Q: What does ωB97M-V/SMD//B3LYP-D4 give for the intermediate species in Al–N bond rupture via H3PO4 attack on Al(OH)F(H2O)-NHAl(OH)2(H2O) (a molecular model of AlN) in aqueous medium (3 further explicit waters, etchant at 1 mol/L, a path on which the metal first binds the new group; at this point: with the bond whole and a new group other than water on the metal)?
A: The Al-N Wiberg bond order (bond to the leaving group) is 0.40, the intrinsic atomic orbital charge on the central Al is 1.47 e and the intrinsic atomic orbital charge on the leaving N is -1.04 e.